Calculated properties

LiZrCoSi (F-43m), on the lattice of LiZrIrSi by LDA (VWN) (remark: doubtful) => electron band mass 3.40 mₑ
Mo-Pd compound MoPd<sub>4</sub> (I4/mmm, tetragonal) by PET-MAD-S 1.6 (machine-learned potential) => bulk modulus B 182 GPa
KInS2 (C2) by SCAN => electron band mass 0.38 mₑ
Ga<sub>2</sub>NSb (P3m1, trigonal), shear strain of +4.5% between the [1-100] and [0001] directions by HSEsol => computed electronic band gap 0.00 eV